First-principles data

formula & space group & system & theory & remark & result & expt. \\
\hline
Li2PtIn & F-43m & - & PBEsol & - & formation energy from the elements -0.6 eV per atom & - \\
HfSiO4 & I41/amd & element: O & r²SCAN+rVV10, harmonic & - & single-axis r.m.s. atomic displacement √⟨u²⟩ of O at T = 298 K (r2SCAN meta-GGA) 0.072 angstrom & - \\
monoclinic HfV₂O₆ & C2/m & - & r2SCAN & - & average screening contribution to the O 1s shift 1.16 eV & - \\
tetragonal Pd₈Sn₂Ge (001) surface & P4/mmm & - & r2SCAN & - & surface energy 1.5 J m⁻² & - \\
hexagonal barium hydroxide iodide & P6₃mc & - & HSE06+D3 & - & calculated bandgap 5.1 eV & - \\
trigonal RbGeIO₆ & P312 & - & HSE06 & - & mean atomic volume 16 A^3/atom & - \\
karrooite (MgTi2O5) & Cmcm & - & r2SCAN & - & density 3.66 g/cm³; decomposition energy (negative if stable) -2 meV/atom; cohesive energy 6.44 eV per atom & density = 3.66 g/cm³ \\
monoclinic Cu₂ZnSnSeS₃ (021) surface & Cm & - & r2SCAN & may be polar & surface energy 0.5 J m⁻² & - \\
tetragonal SrInAs & P4/nmm & - & r²SCAN+rVV10, with independent particles & - & extinction coefficient κ of the film at a wavelength of 193 nm 1.80; film RI at 193 nm 1.18 & - \\
monoclinic MgCd₂Te₃ & Cc & - & HSE06 & - & total magnetic moment per atom 0.0 μB per atom & - \\
orthorhombic YBiCr₂O₈ & F222 & gap: own, wavelength: 365, period: 100, width: 30, height: 150 & r²SCAN+U, with independent particles & - & film RI at 365 nm 2.50; extinction coefficient κ of the film at a wavelength of 365 nm 0.41 & - \\
monoclinic Bi₃O₅ & C2/m & - & r2SCAN & - & transport spin polarization (negative if minority spins dominate) 0.00 %; ωp,min over all directions 0.25 eV; maximum plasma frequency over all directions 3.81 eV; ρλ figure of merit 57.1 10⁻¹⁶ Ω m²; minimum ρλ over the transport axes 20.7 10⁻¹⁶ Ω m²; vF (rms) 5.88 10⁵ m/s & - \\